According to DFT (r2SCAN), a carbon dopant on an oxygen site in alpha-aluminium oxide (μ$_{tot}$(q = +6) = 0 μB, μ$_{tot}$(q = +5) = 1 μB, q = +5 in a metastable atomic configuration) (remark: it has rearranged away from the named sites; one charge is never the lowest (negative U); the same atoms are lower as another defect; an unsure charge correction; such energies were too low in their lab check) has a classical (Franck-Condon) emission energy for radiative electron capture at charge +6 of 3.58 eV and a vertical excitation energy from the VBM to the defect level, initial charge state +6 of 3.57 eV.

According to LAK on r2SCAN geometries, an O atom (bonded to 1 In, 1 Ga and 1 Zn at 1.86 to 2.08 Å) in amorphous In-Ga-Zn-O (In:Ga:Zn = 2:1:3) (quenched structure 5, no defects) (remark: such values missed their lab check; a learned potential made the glass) has a ¹⁷O quadrupolar coupling constant C_Q of 4.85 MHz.

According to HSE06 ΔSCF on r2SCAN geometries, the O atom (of those within 4 Å) whose 1s level changes most at an O vacancy holding one H (charge -1; with two electrons trapped on metals) in amorphous In-Ga-Zn oxide (In:Ga:Zn = 1:1:2) (remark: not checked against measurements; a learned potential made the glass; most sites may ionize in a larger cell; some sites include a lasting rearrangement of the glass; most sites are probably less stable than at charge +1) has a dispersion (1 s.d.) of oxygen 1s core-level shifts among 29 sites of 0.62 eV.

At the DFT (r2SCAN) level, an O atom (bonded to 2 Ga and 1 Zn; 3.02 Å from the defect) at interstitial H (charge -1; as H on metal; nearest metals Zn at 1.7 Å, Ga at 1.7 Å, Ga at 2.8 Å, Ga at 3.0 Å and Ga at 3.4 Å) in a-GaZnO (Ga:Zn = 2:1) (remark: such values missed their lab check; a learned potential made the glass; usually not the lowest form at this charge) shows a ¹⁷O quadrupolar coupling constant C_Q of 4.94 MHz and a quadrupole asymmetry parameter η of 0.82.